DFT results

HSE06 on r²SCAN+rVV10 geometries run on Ga:Hf₀.₅Zr₀.₅O₂ in the antipolar Pbca phase, 12.5 cation% Ga, with compensating V_O on 3.12% of O sites, epitaxial constraint: polar phase (111), biaxial strain +2%, orientation of lowest energy for this phase, 1 SQS, Hf₁₄Zr₁₄Ga₄O₆₂ (remark: not checked against measurements; the polar phase is strongly distorted) finished: energy relative to the polar Pca21 film = 52.9 meV per formula unit
r²SCAN+rVV10 run on Lu:ZrO₂ in the antipolar Pbca phase, 6.25 cation% Lu, with compensating V_O on 1.56% of O sites, epitaxial constraint: polar phase (001), biaxial strain 0%, orientation of lowest energy for this phase, 1 SQS, Zr₃₀Lu₂O₆₃ (remark: not checked against measurements) finished: energy relative to the polar Pca21 film = -8.2 meV per formula unit
HSE06 on r²SCAN+rVV10 geometries run on Pca2₁ Hf₀.₅Zr₀.₅O₂ with 6.25% Er on cation sites, compensated by vacancies on 1.56% of O sites, epitaxial constraint: polar phase (001), biaxial strain -2%, orientation of lowest energy for this phase, 1 SQS, Hf₁₅Zr₁₅Er₂O₆₃ (remark: not checked against measurements) finished: energy relative to the polar Pca21 film = -28.3 meV per formula unit
r2SCAN run on polar orthorhombic HfO₂ (space group 29) with a cation-site Ce fraction of 12.5%, epitaxial constraint: polar phase (111), biaxial strain +2%, orientation of lowest energy for this phase, 1 SQS, Hf₂₈Ce₄O₆₄ (remark: not checked against measurements) finished: energy relative to the polar Pca21 film = 0.0 meV per formula unit
PBEsol run on Ce:Hf₀.₅Zr₀.₅O₂ in the antipolar Pbca phase, 12.5 cation% Ce, epitaxial constraint: polar phase (001), biaxial strain 0%, orientation of lowest energy for this phase, 1 SQS, Hf₁₄Zr₁₄Ce₄O₆₄ (remark: not checked against measurements) finished: energy relative to the polar Pca21 film = -3.1 meV per formula unit
LDA run on t-HfO₂:Y (P42/nmc) with 6.25% Y on the cation sublattice and 1.56% charge-compensating V_O on the O sublattice, epitaxial constraint: polar phase (001), biaxial strain +3%, orientation of lowest energy for this phase, 1 SQS, Hf₃₀Y₂O₆₃ (remark: the same calculation in r2SCAN+rVV10 missed its lab check; the tetragonal cell is distorted, and is tetragonal only on average) finished: energy relative to the polar Pca21 film = 5.2 meV per formula unit
r²SCAN+rVV10 run on nonpolar orthorhombic HfO₂ (space group Pbcn) containing uncompensated V_O on 1.56% of the O sites, clamping: polar-phase (001) plane at 0% biaxial strain, orientation: lowest in energy for this phase, cell: Hf₃₂O₆₃ (remark: not checked against measurements) finished: energy relative to the polar Pca21 film = 99.2 meV per formula unit
r2SCAN run on polar orthorhombic Hf₀.₅Zr₀.₅O₂ (space group 29) with a cation-site Sn fraction of 6.25%, epitaxial constraint: polar phase (111), biaxial strain -2%, orientation of lowest energy for this phase, 1 SQS, Hf₁₅Zr₁₅Sn₂O₆₄ (remark: not checked against measurements) finished: energy relative to the polar Pca21 film = -0.4 meV per formula unit
r²SCAN+rVV10 run on monoclinic polymorph of ZrO₂ (space group P21/c), film constrained in plane to the (011) net of the polar phase, biaxially strained by +2%, in its own energetically favored orientation (remark: not checked against measurements) finished: energy relative to the polar Pca21 film = 19.6 meV per formula unit
r2SCAN run on Pca2₁ HfO₂ with 6.25% Er on cation sites, compensated by vacancies on 1.56% of O sites, epitaxial constraint: polar phase (111), biaxial strain -2%, orientation of lowest energy for this phase, 1 SQS, Hf₃₀Er₂O₆₃ (remark: not checked against measurements) finished: energy relative to the polar Pca21 film = -0.7 meV per formula unit
LDA run on Mg-doped m-Hf₀.₅Zr₀.₅O₂ (P21/c), 6.25 cat% Mg, with 3.12% compensating O vacancies, epitaxial constraint: polar phase (001), biaxial strain +2%, orientation of lowest energy for this phase, 1 SQS, Hf₁₅Zr₁₅Mg₂O₆₂ (remark: not checked against measurements) finished: energy relative to the polar Pca21 film = -76.0 meV per formula unit
HSE06 on r²SCAN+rVV10 geometries run on tetragonal (P42/nmc) HfO2 with Gd on 6.25% of the cation sites and compensating vacancies on 1.56% of the O sites, clamped to the polar phase's (001) plane at -3% biaxial strain, in its own lowest orientation, one quasi-random Hf30Gd2O63 cell (remark: the same calculation in r2SCAN+rVV10 missed its lab check) finished: energy relative to the polar Pca21 film = 4.0 meV per formula unit
LDA run on antipolar Pbca phase of ZrO₂ with 3.12% of anion sites occupied by N and 1.56% of O sites left vacant for charge compensation, clamping: polar-phase (001) plane at +2% biaxial strain, orientation: lowest in energy for this phase, cell: Zr₃₂O₆₁N₂ (remark: not checked against measurements) finished: energy relative to the polar Pca21 film = -22.4 meV per formula unit
LDA run on oxygen-deficient m-Hf₀.₅Zr₀.₅O₂, S.G. P21/c, 1.56% of the oxygen sublattice vacant without charge compensation, epitaxial constraint: polar phase (111), biaxial strain +2%, orientation of lowest energy for this phase, 1 SQS, Hf₁₆Zr₁₆O₆₃ (remark: not checked against measurements) finished: energy relative to the polar Pca21 film = -17.0 meV per formula unit
PBEsol run on cerium-doped ZrO₂, monoclinic P21/c polymorph, 12.5% cation-site doping, epitaxial constraint: polar phase (001), biaxial strain 0%, orientation of lowest energy for this phase, 1 SQS, Zr₂₈Ce₄O₆₄ (remark: not checked against measurements) finished: energy relative to the polar Pca21 film = -20.7 meV per formula unit
r²SCAN+rVV10 run on Zn-doped m-Hf₀.₅Zr₀.₅O₂ (P21/c), 3.12 cat% Zn, with 1.56% compensating O vacancies, epitaxial constraint: polar phase (111), biaxial strain -2%, orientation of lowest energy for this phase, 1 SQS, Zr₁₆Hf₁₅ZnO₆₃ (remark: not checked against measurements; the monoclinic phase is strongly distorted) finished: energy relative to the polar Pca21 film = 10.5 meV per formula unit